First-principles data

crystal; symmetry; case; method; result
monoclinic PtCoSr₃O₆; C2/c, no. 15; neutral vacancy on the cobalt sublattice, Co-rich conditions; r2SCAN+U; net magnetic moment change Δμ -5 Bohr magnetons
cubic Y2O3; Ia-3; (201) surface, ending in O over Y, YO2, 2 O and O; r²SCAN; outward relaxation of surface O atoms relative to the slab center -0.09 Å
monoclinic CuCa₅O₆; C2/m, no. 12; (131) slab, outermost layer CuCa5O6, subsurface CuCa5O6; r²SCAN; surface energy σ 0.69 J/m^2
monoclinic V₂Te₉; C2/c, no. 15; (010) slab, outermost layer 3 Te, subsurface 2 Te, from the bulk band edges; r2SCAN+rVV10; electron affinity χ 4.40 eV